Computed values

wurtzite GaN in P63mc, Fe on Ga's site next to O on N's site, charge +1, spin 5/2, about Cs symmetry, nucleus: Fe with 3 N at 1.94 Å and 1 O at 2.03 Å, part of the defect and with the most spin by DD-PBE0 on HSE06 geometries (remark: transition-metal guests' couplings missed their lab check; the orbital term is left out, and may be large) → isotropic component of the ⁵⁷Fe A tensor -13.0 MHz, anisotropic ⁵⁷Fe hyperfine coupling constant b (A∥ = a + 2b) -0.07 MHz